formula, symmetry, case, method, remark, result
bare TiN(100) versus amorphous Si3N4 with 4.3 NH2 and 4.3 NH per nm², -, "initial uptake of RuO4 after the inhibitor pyridine (100 Pa; a layer with a one-molecule gap in each cell wherever it stays), precursor at 10 Pa", transition-state theory on optB88-vdW//r2SCAN+rVV10 (no better than guessing on published processes), "r2SCAN+rVV10 missed its lab check on sticking probabilities; first steps on ideal surfaces, not a film's selectivity; one patch of a glass that a learned potential made; the limits are for a further step that takes 1 s or no time; the slab has a lower form; this approach missed its lab check on selectivity; uptake on TiN(100) may be too high", lower limit of log10 of the uptake rate on TiN(100) over that on Si3N4 at 350 °C 6.7; upper bound on log10(r_TiN(100)/r_Si3N4) at 350 °C 8.4
monoclinic HfO2, -, "N atom occupying an O lattice site (NO), ground-state structure at each charge state q", HSE06, not checked against measurements, "V_rel (q = +2, EF = VBM) 3.2 Å^3; relaxation volume (charge state +2, electron reservoir at the CBM) 3.4 Å^3"
amorphous InGaZnO4 of low density (5.24 g/cm³), -, "In atom (neighbours O at 2.06, 2.13, 2.28, 2.32 and 2.48 Å; H at 1.80 Å; nearest metal Ga at 3.01 Å; 1.8 Å from the defect) at interstitial H (charge -1; as H on metal; nearest metals In at 1.8 Å, Zn at 2.7 Å, Zn at 2.7 Å, Ga at 2.9 Å and Ga at 3.3 Å)", LAK on r2SCAN geometries, "such values missed their lab check, which had only other elements; a learned potential made the glass; usually not the lowest form at this charge", QCC C_Q for In-115 -238 MHz; asymmetry parameter of the nuclear quadrupole interaction 0.73
the reaction SiN(C(CH3)(NCH3))(CH3)* → Me-amd* + Si* on Si-terminated CoSi2(111), -, "Me-amd: N,N'-dimethylacetamidinate", optB88-vdW//rev-vdW-DF2, the same calculation in rev-vdW-DF2 missed its lab check, reaction barrier measured from the adsorbed reactant 1.60 eV
gaseous butane, -, "C atom (bonded to 2 H and 2 C; one of 2 alike), isolated gas-phase molecule", r2SCAN on r2SCAN+rVV10 geometries, -, "ground-state q_Bader(C) 0.06 e; final-state Bader charge of C, including the core-hole charge -1.10 e"
"OH-covered m-ZrO2(-111) with 4.5 nm⁻² bridge-bonded OH, after one-for-one Cl-for-OH exchange of 0.8 OH nm⁻²", -, in-plane supercell area: 1.33 nm2, r2SCAN+rVV10, from a provisional projection, "Cl-Zr ICOHP (avg.), added Cl attached to 1 Zr -3.18 eV; ⟨ICOBI⟩(Cl–Zr), added Cl, CN_Zr = 1 0.51"
β-Si3N4(0001) surface terminated with 6.0 NH2 and 6.0 NH per nm², -, "band of the N-H stretch of hydrogen-bonded NH bonded to Hf and Si (one mode per cell) at the reacting site after the step N-H* + HfCp(NMe2)3 → N-Hf(C5H5)(NMe2)2* + HNMe2, slab model with a cell area of 1.5 nm²", PBEsol, not checked against measurements; the product may have lower forms, absolute IR intensity A per cell (E-field perpendicular to the surface) 64 km/mol
gas-phase reaction SiPh(OMe)3 + NH3 → Si(NH2)(OMe)3 + C6H6, -, -, transition-state theory on ωB97M(2)//PBE0-D3(BJ), not checked against measurements; the barrier from the reactants' complex may be much higher, "lg(k′/s⁻¹) at 200 °C and 100 Pa coreactant partial pressure, pseudo-first-order -19.7; lg(k′/s⁻¹) at 300 °C and 100 Pa coreactant partial pressure, pseudo-first-order -15.9; lg(k′/s⁻¹) at 400 °C and 100 Pa coreactant partial pressure, pseudo-first-order -13.2"
methylated a-SiO2 (SiOCH model) with 2.8 Si-CH3 and 1.4 OH per nm², -, "reaction O-H* + CoCp2 → O-Co(C5H5)* + CpH (CoCp2 = bis(cyclopentadienyl)cobalt) at a full inhibitor layer of acetic acid (bound by AcOH + OH* → C2H3O2* + H2O; 0.7 per nm²), lateral cell area 1.45 nm², under 10 Pa of gas", transition-state theory on HSE06-D3(BJ)//r2SCAN+rVV10, "not checked against measurements; from a constrained structure, not a true saddle; one patch of a glass that a learned potential made; the slab may have a lower form; the true top may be higher; with estimated vibrations", "Arrhenius activation energy for reaction from the adsorbed state (250 °C) 1.59 eV; lg(k/s⁻¹) for the reaction starting from the adsorbed state, 250 °C -3.2; log10 of the reverse rate constant in s⁻¹ at 250 °C 9.1; log10 of the probability of reaction per gas-surface collision at 250 °C -14.5"
the gas-phase reaction Al(N(CH3)2)2(dmap) → Al(N(CH3)2)(dmap) + N(CH3)2, -, dmap: 1-dimethylamino-2-propoxide, rev-vdW-DF2//PBE0-D3(BJ), not checked against measurements, "heat of reaction, ΔH, at 298 K 367.1 kJ mol⁻¹"
ordered In0.125Al0.875N, Cm, "Y atom occupying an Al lattice site (YAl), ordered-alloy cell, site 2a, N coordination number 4, mean interatomic distance to these N atoms 1.91 Å", r2SCAN, -, Bader charge on Y for defect charge state q = 0 1.98 e
dimerized Si(100)-(2×1) slab with one Si–NH2 and one Si–H bond per dimer (all Si–NH2 on the same side of the row), -, "band of the rock of NH2 bonded to Si (mixed with the Si-N stretch of NH2 bonded to Si; the lower in wavenumber of 2 such; 3 modes per cell) at the reacting site after the step N-H* + MoO2Cl2 → N-MoO2Cl* + HCl, slab model with a cell area of 1.2 nm²", rev-vdW-DF2, the product may have lower forms, intensity-weighted centroid of the harmonic frequencies 810 cm⁻¹
4H-SiC, -, "pair made of a B atom occupying a C lattice site and a F atom occupying a C lattice site (BC–FC), 4H polytype, charge +2, on the C site with 4 Si at 1.89 Å and the C site with 4 Si at 1.88 to 1.90 Å, atom: Si with 2 C at 1.82 to 1.83 Å and 1 B at 1.84 Å, 1.8 Å from the defect", PBEsol ΔSCF on r2SCAN geometries, such values missed their lab check; the frozen core may make Si's shifts 10 to 20% too large, Si 2p binding energy shift with respect to the corresponding site in the pristine bulk 0.55 eV; ΔEB(Si 2p) relative to the perfect-crystal Si site average 0.53 eV
Ga on B's site in free-standing monolayer h-BN, -, -, dielectric-dependent range-separated hybrid r2SCAN, such values missed their lab check, (-/0) defect level above the top of the valence band 5.60 eV; CTL (0/-1) w.r.t. vacuum -2.24 eV
adsorbate-free Ru(0001), -, "In atom (in CH3In; bonded to C, and to 3 Ru of the surface) of reacted InMe3 (split into CH3In (on Ru) and 2 × CH3 (on Ru)), at a coverage of 0.99/nm²", r2SCAN ΔSCF on r2SCAN+rVV10 geometries, "its lab check passed, but had no case like this; its calibration, in a metal, may not carry over; other products may be lower", BE(In 3d5/2) relative to the Fermi edge with single-line experimental calibration 443.67 eV
CF3 adsorbed on Rh(111) precovered with 6.0 O per nm², -, 1.01 nm² cell, r2SCAN+rVV10//rev-vdW-DF2, the same calculation in rev-vdW-DF2 missed its lab check on clean surfaces; the slab's lower magnetic state isn't used, "formation energy E_f with respect to gaseous HF, CH4 and H2 2.11 eV; change in adsorption energy relative to the clean surface (positive = weaker binding) 0.11 eV"
gas-phase dissociative ionization e⁻ + SeHMe → SeMe + H⁺ + 2 e⁻, -, -, ωB97M-V//ωB97X-D3(BJ), not checked against measurements, thermochemical threshold at 0 K 16.58 eV
Sn in place of one Ni atom 2.0 Å below the ferromagnetic Ni(111) surface, -, -, r2SCAN+rVV10 on rescaled rev-vdW-DF2 geometries, the same calculation in rev-vdW-DF2 missed its lab check on pure metals, "substitution energy (Sn taken from solid α-Sn, Ni returned to ferromagnetic solid Ni) 0.20 eV; energy change on moving the impurity to this site from an equivalent site 4.0 Å below the surface 0.04 eV"
Ta5Ga3, I4/mcm, structure optimized with r2SCAN, r2SCAN+SOC + Boltzmann transport with a constant mean free path, the same calculation in r2SCAN missed its lab check; so anisotropic that a polycrystal's value can lie far from the mean, "ordinary Hall effect (OHE) coefficient in a weak a-axis magnetic field at 295 K (negative for electrons) 5.73 ×10⁻¹⁰ m³/C; normal Hall coefficient at 295 K in a weak magnetic field parallel to c (negative for n-type conduction) 2.53 ×10⁻¹⁰ m³/C; 295 K ordinary Hall coeff. (low field, avg. over directions, − for electrons, + for holes) 4.67 ×10⁻¹⁰ m³/C"
SiHOCH3* → CH3O* + SiH* on the Si-terminated HfSi(210) surface (b < c < a), -, -, optB88-vdW//rev-vdW-DF2, not checked against measurements, reaction energy for separately adsorbed reactants and products 0.09 eV
MoN, Pnma, Al at an interstitial site (Al_i), r2SCAN, "not checked against measurements; the perfect host can distort, which makes this less sure", E_sol(Al) vs. bulk Al 6.25 eV
α-Al2O3, R-3c, "Ir atom occupying an Al lattice site (IrAl), neutral defect, directionally averaged", PBEsol (partly with r2SCAN force constants) + T-matrix and Boltzmann transport, the same calculation in r2SCAN missed its lab check, lattice thermal conductivity at room temperature for a defect concentration of 1 × 10¹⁷ cm⁻³ 36.4 W/mK; lattice thermal conductivity at room temperature for a defect concentration of 1 × 10¹⁸ cm⁻³ 36.1 W/mK; lattice heat conductivity for 1 × 10¹⁹ defects per cubic centimeter at room temperature 33.7 W/mK; κ_latt(300 K) at a defect concentration of 1×10²⁰ cm⁻³ 24.0 W/mK; lattice thermal conductivity at room temperature for a defect concentration of 1 × 10²¹ cm⁻³ 10.4 W/mK
the reaction CH3NC(CH3)NC* → CH3CNCH3* + CN* on Cu(111), -, -, rev-vdW-DF2, this method missed its lab check, reaction barrier measured from the adsorbed reactant 1.36 eV
gas-phase reaction Al(CH3CH(CH2)CH3)2Cp → AlH(CH3CH(CH2)CH3)Cp + CH3C(CH2)CH3, -, -, optB88-vdW//PBE0-D3(BJ), the same calculation in ωB97M-V missed its lab check on main-group barriers, ΔH‡_298 (single step) 105.2 kJ mol⁻¹